| compound | symmetry | expt. | method | remark | result |
|---|---|---|---|---|---|
| In | I4/mmm | C11 = 45.4 GPa (body-centered tetragonal, single crystal, 298 K, adiabatic), C12 = 40.06 GPa (bct, single crystal, 300 K), C13 = 41.5 GPa (tetragonal, single crystal), C33 = 45.15 GPa (tetragonal, single crystal, 300 K, adiabatic) | r2SCAN | - | electronic density of states near the Fermi level (within about 0.2 eV) 0.461 states/eV per atom; Fermi-surface average of vF 15.35 10⁵ m/s; elastic constant C11 37.33 GPa; elastic constant C12 45.84 GPa; elastic constant C13 40.51 GPa; elastic constant C33 38.83 GPa |
| InBi | F-43m | - | PBEsol | doubtful | electronic density of states near the Fermi level (within about 0.2 eV) 0.127 states/eV per atom |